r²SCAN gives the (11-20) surface of SrNiCuSi (R3m) (4.0 Å film) an average DOS within approximately ±0.2 eV of the Fermi level of 0.947 states/eV per atom. r²SCAN gives Hf₃ZrP₃O (Imma, orthorhombic) a mass density of 9.302 g/cm3, a mean distance to the closest neighbouring atom of 2.472 angstrom, an a-axis lattice constant of 7.201 angstrom, a cell length b of 10.15 angstrom, a length of lattice vector c of 7.188 angstrom and a mean interatomic distance between zirconium and its 6 nearest neighbouring atoms of 2.545 angstrom.